## tetragonal AuAgPd6 (P4/mmm, tetragonal)
r2SCAN results
unscreened intraband plasma energy: 5.92 eV
lowest bare plasma energy over all polarisations: 5.75 eV
−Re(ε)/Im(ε) at a wavelength of 633 nm: 0.64
solar-weighted absorptance of an optically thick sample: 29 %
daylight transmission at 10 nm thickness: 26 %
hyperbolic bandwidth: 0.00 eV

## tetragonal PtNi2V (I-4m2, tetragonal)
r2SCAN results
unscreened intraband plasma energy: 3.99 eV
lowest bare plasma energy over all polarisations: 3.59 eV
lowest-energy plasmon: 22.57 eV
solar-weighted absorptance of an optically thick sample: 34 %
daylight transmission at 10 nm thickness: 6 %
hyperbolic bandwidth: 0.00 eV

## monoclinic IrTi2Te6 (C2/m, monoclinic)
r2SCAN+rVV10 results
unscreened intraband plasma energy: 2.14 eV
lowest bare plasma energy over all polarisations: 0.57 eV
lowest-energy plasmon: 17.99 eV
solar-weighted absorptance of an optically thick sample: 57 %
daylight transmission at 10 nm thickness: 37 %
hyperbolic bandwidth: 0.30 eV

## tetragonal Zr3Se2 (I4/mmm, tetragonal)
r2SCAN+rVV10 results
unscreened intraband plasma energy: 3.45 eV
lowest bare plasma energy over all polarisations: 0.86 eV
lowest-energy plasmon: 18.89 eV
solar-weighted absorptance of an optically thick sample: 56 %
daylight transmission at 10 nm thickness: 39 %
hyperbolic bandwidth: 0.17 eV

## Ag7Al3 (Pmm2)
r2SCAN results
unscreened intraband plasma energy: 5.95 eV
lowest bare plasma energy over all polarisations: 4.86 eV
lowest-energy plasmon: 8.81 eV
−Re(ε)/Im(ε) at a wavelength of 633 nm: 1.2
solar-weighted absorptance of an optically thick sample: 19 %
daylight transmission at 10 nm thickness: 21 %

## monoclinic Sc5SbTe5 (C2/m, monoclinic)
r2SCAN+rVV10 results
unscreened intraband plasma energy: 3.13 eV
lowest bare plasma energy over all polarisations: 2.75 eV
lowest-energy plasmon: 16.48 eV
solar-weighted absorptance of an optically thick sample: 64 %
daylight transmission at 10 nm thickness: 42 %
hyperbolic bandwidth: 0.00 eV

## tetragonal Au2PdMg (I-4m2, tetragonal)
r2SCAN results
unscreened intraband plasma energy: 6.68 eV
lowest bare plasma energy over all polarisations: 5.78 eV
−Re(ε)/Im(ε) at a wavelength of 633 nm: 0.61
solar-weighted absorptance of an optically thick sample: 33 %
daylight transmission at 10 nm thickness: 33 %
hyperbolic bandwidth: 0.00 eV

## tetragonal GaRh5Ti4 (P4/mmm, tetragonal)
r2SCAN results
unscreened intraband plasma energy: 4.45 eV
lowest bare plasma energy over all polarisations: 1.24 eV
lowest-energy plasmon: 11.61 eV
solar-weighted absorptance of an optically thick sample: 45 %
daylight transmission at 10 nm thickness: 27 %
hyperbolic bandwidth: 0.00 eV